## ordered Hf0.5Zr0.5O2 (Pc), Sc-for-Hf substitution paired with an Y-for-Hf substitution (Sc_Hf–Y_Hf), polar orthorhombic phase, Hf and Zr in alternate (001) planes, charge -1, spin 1/2, about C1 symmetry, nucleus: Hf with 7 O at 2.08 to 2.23 Å, 3.58 Å from the atom with the most spin
HSE results
remark: this charge is never the stable one; the isotropic part lacks core polarization
Hf-177 isotropic HFCC: -12.8 MHz
¹⁷⁷Hf anisotropic hyperfine parameter b (A∥ = a + 2b): -0.29 MHz

## Si(100)-(2×1), with one OH and one H on each dimer, and every OH on the same side of the row, F atom (bonded to Si of the surface) of reacted hexafluorobutadiene (split into C4F5 (on Si) and F (on Si)), coverage 0.85 per nm²
r2SCAN ΔSCF on r2SCAN+rVV10 geometries results
remark: not checked against measurements; the surface is metastable, as it has a lower form; other products may be lower
E_B(F 1s) minus E_B of F bonded to C in gaseous C4F6 (F–C 1.35 Å): -3.53 eV
initial-state part of the F 1s shift (relative to F bonded to C in gaseous C4F6, F-C 1.35 Å): -1.42 eV
final-state (screening) part of the F 1s shift (relative to F bonded to C in gaseous C4F6, F-C 1.35 Å): -2.11 eV

## ferroelectric orthorhombic HfO2, N-for-O substitution paired with a N-for-O substitution (N_O–N_O), charge +3, spin 1/2, on the O site with 3 Hf at a mean 2.10 Å and the O site with 4 Hf at a mean 2.18 Å, about C1 symmetry, nucleus: O with 3 Hf at 2.02 to 2.10 Å, 2.87 Å from the atom with the most spin
HSE results
remark: the electron may be partly the host's own
¹⁷O A-tensor eigenvalue of smallest magnitude: -4.04 MHz
¹⁷O HFC principal value A_ii (second largest in magnitude): -4.19 MHz
¹⁷O HFC principal value A_ii (greatest in magnitude): -11.5 MHz
A_iso^core(¹⁷O): 1.76 MHz

## wurtzite CdSe (P6₃mc) in which Ga replaces 6.25% of the Cd atoms, a dopant density of 1.1×10²¹ cm⁻³, neutral dopant repeated periodically, cell clamped at the dopant-free r2SCAN+rVV10 lattice, SO coupling ignored
LAK on r2SCAN geometries results
remark: the same calculation in HSE06 missed its lab check; the mass is rough, as the band is strongly mixed
electron Drude effective mass: 0.480 m₀
Drude plasma frequency: 1.78 eV

## an extra In atom in amorphous Y2O3, charge +1, Fermi level at mid-gap, mean over cells' lowest sites
r2SCAN+rVV10 on r2SCAN geometries results
remark: not checked against measurements; a learned potential made the glass; the glass settled further in some cells
solution energy with bulk indium as the reference state: 0.11 eV
solution energy (atomic In reference): -2.54 eV

## aqueous deprotonation reaction [Pb(CH2N5)(H2O)4]⁺ → [Pb(CH2N5)(OH)(H2O)3] + H⁺, ligand, in any protonation state: 5-aminotetrazolate
r2SCAN-D4/SMD//B3LYP-D4 with no outer waters and a literature proton hydration energy results
remark: the same calculation in ωB97M-V/SMD missed its lab check; the method's mean absolute error on like measurements is 4.0 log units
acid dissociation constant (pKa) at 25 °C: 8.8

## [Zr(C4H5NO4)(OH)2(H2O)2] in aqueous solution, pentagonal bipyramidal, singlet, ligand bound by 1 amine N and 2 carboxyl O; ligand, in any protonation state: iminodiacetate
ωB97M-V/SMD//B3LYP-D4 with 12 explicit outer waters results
total intrinsic atomic orbital (IAO) charge on the outer waters: -0.01 e

## Ti_Al substitutional defect in the Σ11(113)[1-10] STGB of AuCu3-type Al3Sc, solute on the Al site 3.8 Å away from the interface plane, boundary area of 1.11 nm² per solute atom
r²SCAN results
remark: not checked against measurements
E_seg vs. substitutional solute in bulk Al3Sc (E_seg < 0: segregation favored): -0.11 eV

## free-standing (100) slab of polar orthorhombic (Pca21) ZrO2 with 6 cation layers, polar c axis, 1 O adsorbed as peroxide per 26 Å² cell on each surface
r2SCAN on r2SCAN+rVV10 geometries results
remark: not checked against measurements; the bare film is only metastable; it may have no barrier to the lower form; only metastable
E_ads per O bound as peroxide (vs. bare film + O2, negative if favorable): 0.064 eV

## atomic Br on tetragonal-phase MoSi2(112), Si termination, precovered by 6.5 Br per nm², supercell area of 1.24 nm²
rev-vdW-DF2 results
remark: this method missed its lab check on clean surfaces; the surface itself rearranges; the layer has a lower arrangement that the search missed
ΔE_ads (negative for stable adsorption): -2.70 eV
change in adsorption energy relative to the clean surface (positive = weaker binding): 0.55 eV

## perovskite BaZrO3 with 1 Bi for Ba and 1 K for Ba in 8 formula units, lowest arrangement found, stress-free, space group Pm, pseudocubic axes a ≤ b ≤ c, single domain at 0 K and fixed strain
r2SCAN+rVV10 with PBEsol's Born charges and ε∞ results
remark: this method missed its lab check; the cell is polar, so this may be a frozen ferroelectric's response
minimum eigenvalue of the total (electronic + ionic) dielectric tensor: 32.6
intermediate principal value of the static permittivity tensor: 41.3
static relative permittivity ε_r (maximum principal value): 46.0

## H/Ge(001)-(2×1) (fully covered apart from the reacting sites), band of the symmetric Ge-H stretch of GeH3 bonded to Ge (2 modes per cell) at the reacting site after the step Ge2H6(g) → GeH3* + GeH3* (at the two atoms of one dimer (bare Ge and bare Ge)), 2.6 nm² surface cell
GGA-PBEsol results
remark: not checked against measurements; the product may have lower forms; rough, from few k-points
per-cell infrared absorption intensity summed over x and y in the surface plane: 110 km/mol